DFT results

| Compound | Space group | Functional | Calculated smallest direct gap [eV] |
|---|---|---|---|
| YTlBr4 | Cmmm | LDA | 2.396 |